Calculated properties

Calculations on NaAsTe₂ (R3m) with PBEsol yield a harmonic average of the effective mass of holes over crystal directions of 0.544 m_e, a polycrystalline shear modulus in the Voigt-Reuss-Hill approximation of 16.51 GPa, a Hill-averaged Young's modulus of 42.88 GPa, an elastic modulus C11 of 67.63 GPa and an elastic modulus C12 of 23.21 GPa.
With r²SCAN, we obtain for Sb₂ScAlO₆ (R3m) a crystallographic density D_x of 5.245 g cm⁻³, a mean nearest-neighbor separation of 1.955 angstrom, a length of lattice vector a of 5.612 angstrom, a c-axis length of 14.33 angstrom, an avg. distance from Al to its 6 NNs of 1.952 angstrom and an avg. distance from Sc to its 6 NNs of 2.125 angstrom.
With PBEsol, we obtain for M-Ta₃LiO₈ a one-third of the trace of the high-frequency dielectric tensor of 5.165 and a long-wavelength index of refraction (isotropic average) of 2.273.
Calculations on Cu₂LiAu (P4/mmm) with HISS yield an average DOS within approximately ±0.2 eV of the Fermi level of 0.228 states/eV per atom, an avg. Fermi velocity v_F of 10.81 10⁵ m/s, a polycrystalline shear modulus in the Voigt-Reuss-Hill approximation of 35.91 GPa, a Hill-averaged Young's modulus of 95.46 GPa, an elastic modulus C11 of 115.6 GPa and an elastic modulus C12 of 72.29 GPa.